WC predicts that Bi₂YbO₄I in No. 123 has an electronic DOS in a window of about ±0.4 eV centered on the Fermi energy of 2.007 states/eV per atom. r²SCAN predicts that Sn_W in WSrO₄ in No. 15 (1 in every 4 substituted) has a lattice parameter a of 7.876 Å, a lattice parameter b of 11.72 Å, a unit-cell parameter c of 5.617 Å, an average distance from the dopant site to its 4 nearest neighbors of 1.989 Å and a change in average atomic volume of -0.219 %. mBEEF predicts that the Zn₂CuTa (1 1 0) surface in No. 99 (film 7.9 angstroms in thickness) (remark: doubtful: it includes the strain energy of another functional's geometry) has a surface energy γ of 1.76 J m-2. HSE predicts that the Cr₂W (10-10) surface in No. 194 (film 12.4 angstroms in thickness) (remark: doubtful: it includes the strain energy of another functional's geometry) has a surface energy γ of 3.46 J m-2. r2SCAN+SOC gives Si_In in MAX-phase InZr₂N (1 in every 8 substituted) an electronic DOS in a window of about ±0.4 eV centered on the Fermi energy of 0.384 states/eV per atom. HISS predicts that a neutral V vacancy in V2Rh9Al in P4/mmm (48-atom cell) has an electronic DOS in a window of about ±0.4 eV centered on the Fermi energy of 0.520 states/eV per atom. HSEsol gives Au_Zn in ordered Hf₀.₅Ti₀.₅Zn in No. 225 (1 in every 16 substituted) an electronic DOS in a window of about ±0.4 eV centered on the Fermi energy of 0.436 states/eV per atom. vdW-DF-cx gives the AlIrZrMg (1 1 0) surface in No. 216 (film 9.0 angstroms in thickness) (remark: doubtful: it includes the strain energy of another functional's geometry) a surface energy γ of 1.92 J m-2. PBEsol+DMFT gives NbO in Pm-3m a largest screened d-shell local moment in the paramagnetic phase of 0.127 μ_B and a max. instantaneous d moment of 1.581 μ_B. N12 predicts that the ordered Hf₀.₅Ti₀.₅Si₂ (1 1 0) surface in No. 51 (film 7.6 angstroms in thickness) has an electronic DOS in a window of about ±0.2 eV centered on the Fermi energy of 0.416 states/eV per atom. HSE predicts that a neutral Cl vacancy (site 3 of 6) in Li2AgMnCl6 in P1 (30-atom cell, from the pure elements) (remark: doubtful: it includes the strain energy of another functional's geometry) has a formation energy E_f of 0.58 eV. r²SCAN gives Ti_V (site 2 of 3) in Ru₄V₃Sc in No. 123 (1 in every 12 substituted) a lattice parameter a of 4.290 Å, a unit-cell parameter c of 6.096 Å, an average distance from the dopant site to its 8 nearest neighbors of 2.675 Å and a change in average atomic volume of 0.533 %. SevenNet-0 (machine-learned potential) gives a neutral Al vacancy (next to 2 Ag, 4 Al and 6 Ti) in Ti3AgAl4 in P2/m (32-atom cell, from the pure elements) a formation energy E_f of 1.93 eV. PET-OMAD-S (machine-learned potential) gives neutral V_Sn in ordered Sn₀.₂Ge₀.₂Si₀.₆ in No. 12 (relative to the pure elements, supercell of 30 atoms) a formation energy E_f of 1.43 eV. HISS gives neutral Mo_Re (next to 6 S) in ReMoS₃Se in No. 8 (24 atoms/cell) an electronic DOS in a window of about ±0.4 eV centered on the Fermi energy of 0.266 states/eV per atom. GGA-PBEsol gives neutral Ni_P in Ni₂PO₅ in No. 70 (32 atoms/cell) an electronic DOS in a window of about ±0.4 eV centered on the Fermi energy of 0.419 states/eV per atom, an electron spin polarization in an energy window around E_F of -1.86 %, a cell spin magnetic moment of 0.779 μ_B and a highest spin moment of any atom of 1.000 μ_B. MACE-MPA-0 (machine-learned potential) gives Co_Fe in D019 GaFe₃ (1 in every 18 substituted) a substitution energy of -0.12 eV. PET-OMAD-S (machine-learned potential) predicts that neutral V_As in ScYAsSe in No. 160 (relative to the pure elements, supercell of 28 atoms) has a formation energy E_f of 3.85 eV. HSE gives Ni₂Pd₂Ru₄Si₅Ge₃ in No. 8 a theoretical band gap E_g of 0.00 eV. HSE gives TiHf₂O₆ in No. 136 a theoretical max. energy gap near E_F of 4.338 eV and a theoretical E_LUMO − E_HOMO of 4.338 eV. HSE predicts that neutral Ir_Si (next to 1 Ir, 7 Ru and 6 Si) in IrRu₇Si₈ in No. 69 (32 atoms/cell) (remark: doubtful) has an electronic DOS in a window of about ±0.4 eV centered on the Fermi energy of 0.230 states/eV per atom. r²SCAN predicts that CdZnNi₆O₁₄ in No. 146 has a ΔE_f of -0.99 eV atom⁻¹. r²SCAN gives P_N (site 3 of 3) in Ta₅HfN₆ in No. 164 (1 in every 24 substituted) a lattice parameter a of 2.958 Å, a unit-cell parameter c of 17.69 Å, an average distance from the dopant site to its 6 nearest neighbors of 2.392 Å and a change in average atomic volume of 2.247 %. GGA-PBEsol gives CoHfGe in No. 190 a lattice parameter a of 6.633 Å and a unit-cell parameter c of 6.922 Å.